Calculated properties

Si3H8 adsorbed on the Si-terminated (112) surface of tetragonal WSi2 was studied in detailed balance with unit sticking on rev-vdW-DF2 (remark: this method missed its lab check on binding energies), where its log10 of the desorption rate constant in s⁻¹ (200 °C) equals 11.2, its log10 of the desorption rate constant in s⁻¹ (300 °C) equals 12.0 and its log10 of the desorption rate constant in s⁻¹ (400 °C) equals 12.6.

An N atom (in C4H13N2Si; bonded to 2 C and Si; one of 2 alike) of the adsorbed product of the step N-H* + SiH(NMe2)3 → N-SiH(NMe2)2* + HNMe2 on β-Si3N4(0001) (6.0 NH2/nm², 6.0 NH/nm²) (surface coverage 0.67 nm⁻²) was studied in HSE06 ΔSCF on r2SCAN+rVV10 geometries (remark: not checked against measurements; the product may have lower forms), where its core-level N 1s binding-energy shift (relative to N bonded to 2 C and Si in gaseous SiH(NMe2)3) equals -1.13 eV.

NMe3 adsorbed on bare α-Al2O3(0001) (molecular adsorption, coverage 0.73 nm⁻²) was studied in r2SCAN+rVV10, where its adsorption energy (negative if bound) equals -2.29 eV.

Within PBE0-D3(BJ), the gas-phase reaction Mo(OEt)6 + NH3 → Mo(NH2)(OEt)5 + EtOH (remark: not checked against measurements; the barrier from the reactants' complex may be much higher) is found to have an activation enthalpy at 298 K (one step, from separated reactants) of 92.0 kJ/mol and an activation entropy at 298 K and 1 bar (one step, from separated reactants) of -173 J/(mol K).

a free-standing (110) film of 8 cation layers cut from polar orthorhombic (Pca21) ZrO2 (polar axis c, with 5 H2O taken up on each face per 37 Å² cell) was studied in LDA on r2SCAN+rVV10 geometries (remark: not checked against measurements), where its energy relative to the bulk monoclinic (P21/c) phase and free H2O at 0 K equals -419.3 meV per cation and its energy of the crystal that it was cut from relative to the bulk monoclinic (P21/c) phase equals 40.1 meV per cation.

an isolated Ru atom dissolved in a-SiO2 (OH:Si = 1:6) (charge state -1, E_F at midgap, averaged over the lowest-energy site of each cell) was studied in DD-PBE0 on r2SCAN geometries (remark: not checked against measurements; the glass is a bond-switching model), where its solution energy (against a free Ru atom) equals 1.45 eV.

A vacancy of O next to a vacancy of Si in HfSiO4 [I41/amd] (charge -1, spin 1/2, about C1 symmetry, nucleus: Si with 4 O at 1.62 to 1.63 Å, 3.74 Å from the atom with the most spin) was studied in DD-PBE0 on HSE06 geometries (remark: this charge is never the stable one; the isotropic part lacks core polarization), where its isotropic ²⁹Si hyperfine coupling a equals -25.3 MHz and its axial ²⁹Si hyperfine coupling b (A∥ = a + 2b) equals -2.77 MHz.

A nearest-neighbor Al_Hf–V_O pair in monoclinic HfO2 (charge 0, spin 1/2, on the O site with 3 Hf at a mean 2.08 Å, about C1 symmetry, nucleus: O with 3 Hf at 2.06 to 2.10 Å, 2.1 Å from the atom with the most spin) was studied in DD-PBE0 on HSE06 geometries, where its isotropic ¹⁷O hyperfine coupling a equals -7.20 MHz, its axial ¹⁷O hyperfine coupling b (A∥ = a + 2b) equals -3.33 MHz, its quadrupole coupling eQVzz/h of ¹⁷O equals -1.26 MHz and its net spin on the atom (in its Voronoi cell) equals 0.053 electrons.